Q: What does r²SCAN give for NiCu$_{3}$ (space group R-3m)?
A: The average Bader volume per Ni atom is 11.2 Å^3 and the average Bader volume per Cu atom is 11.1 Å^3.

Task: estimate the r2SCAN+rVV10 result for RbLuCuTe3 (space group Cmcm).
Answer: average Bader volume per Rb atom 28.5 Å^3, average Bader volume per Lu atom 15.2 Å^3, average Bader volume per Cu atom 15.9 Å^3 and average Bader volume per Te atom 43.1 Å^3

Task: estimate the r2SCAN+rVV10 result for Na$_{2}$BaCeSe$_{4}$ (space group P2/m).
Answer: average Bader volume per Na atom 10.3 Å^3, average Bader volume per Ba atom 26.8 Å^3, average Bader volume per Ce atom 20.1 Å^3 and average Bader volume per Se atom 40.7 Å^3

Q: What does r²SCAN give for Ba$_{4}$Ag$_{2}$Zn (space group I4/mmm)?
A: The average Bader volume per Ba atom is 35.3 Å^3, the average Bader volume per Ag atom is 43.3 Å^3 and the average Bader volume per Zn atom is 42.6 Å^3.